First-principles data

1. the product complex of the gas-phase protolysis RhCl(CO)2 + HI → RhI(CO)2 + HCl, singlet: ωB97X-D3(BJ) molar entropy at 298 K and 1 bar referenced to the isolated reactants -143.8 J/(mol K), Hirshfeld partial charge summed over the first reactant's atoms 0.14 e
2. carborundum (SiC) (F-43m), C recoil, PKA bonded to 4 Si, 184-atom supercell, T = 0 K, recoil about 3° off [111] and 68° from the direction to a bonded neighbor, impact parameter 1.6 Å with the Si atom 3.2 Å ahead, single trajectory at a PKA energy of 20.6 eV: r2SCAN molecular dynamics potential energy relative to the perfect crystal at 24.14 fs 15.85 eV, potential energy relative to the perfect crystal at 36.26 fs 15.95 eV, potential energy relative to the perfect crystal at 53.8 fs 17.49 eV, potential energy relative to the perfect crystal at 81.77 fs 16.47 eV, potential energy relative to the perfect crystal at 120.54 fs 15.33 eV, potential energy relative to the perfect crystal at 182 fs 12.82 eV
3. magnesium monoxide (MgO) (Fm-3m), oxygen self-interstitial (O_{i}), charge -2, atom: O with 4 Mg at 1.83 Å and 4 O at 2.31 Å, part of the defect: r2SCAN ΔSCF (remark: such values missed their lab check) binding-energy shift of the O 1s photoemission peak from its position in the defect-free material -4.42 eV, initial-state contribution to the O 1s core-level shift relative to the perfect crystal -4.78 eV, final-state term of the O 1s CLS (referenced to the defect-free bulk) 0.36 eV
4. elemental silicon (Si) (Fd-3m), non-dissociated screw dislocation, Burgers vector 1/2⟨110⟩, line along ⟨110⟩, core structure: glide set, reconstructed with a double period, dipole array with cores 19 Å apart: dielectric-dependent r2SCAN hybrid on r2SCAN geometries (remark: the same calculation in HSE06 missed its lab check) E_HOMO − E_VBM(bulk), with bulk Eg = 1.14 eV 0.22 eV, LUMO energy above the bulk valence-band edge, with a bulk bandgap of 1.14 eV 0.93 eV
5. α-cristobalite SiO2(101) with 4.9 single silanols per nm², band of the O-H stretch of weakly hydrogen-bonded OH bonded to Si (the lower in wavenumber of 2 such; one mode per cell) at the reacting site after the step O-H* + HfBr4 → O-HfBr3* + HBr, 1.6 nm² cell: rev-vdW-DF2 (remark: not checked against measurements; the product may have lower forms) infrared band strength per cell for out-of-plane polarisation 120 km/mol
6. wurtzite beryllium monoxide, oxygen vacancies, charge state +2, free-carrier scattering neglected, defect concentration 1 × 10²⁰ cm⁻³, directionally averaged: r2SCAN + T-matrix and Boltzmann transport (remark: this method missed its lab check on dopants that give free carriers; the defect's scattering is probably a little low; a lower structure may have been missed; this charge state may not be the stable one) lattice thermal conductivity κL at 200 K 236 W/(m·K), lattice thermal conductivity κL at 400 K 125 W/(m·K), lattice thermal conductivity κL at 600 K 89.1 W/(m·K)
7. rupture of the silicon–silicon bond in a SiH(SiH3)2-SiH3 cluster representing silicon by HF together with H3O⁺ in aqueous medium, with 3 additional explicit waters, etchant as a preformed complex at 1 M, direct adduct-free alternative to the lowest pathway located: r2SCAN-D4/SMD//B3LYP-D4 (remark: this method missed its lab check) Gibbs free energy barrier at 25 °C (largest rise from the reactants or any preceding minimum) 151.9 kJ mol⁻¹
8. reaction SiCl3CH3* → CH3* + SiCl3* on Si-terminated PtSi(011) (axes b < a < c): r2SCAN+rVV10//rev-vdW-DF2 (remark: the same calculation in rev-vdW-DF2 missed its lab check) transition-state energy relative to the adsorbed reactant 1.60 eV, transition-state energy relative to the gas-phase reactant 1.15 eV